{"formula": "Ga4In2Te3S3", "case": "Sb on the Te site (next to 1 Ga and 2 In) in a sheet, Sb doping level: 11.1%", "xc": "r2SCAN+D3(BJ)", "remark": "doubtful", "work function [eV]": 5.44}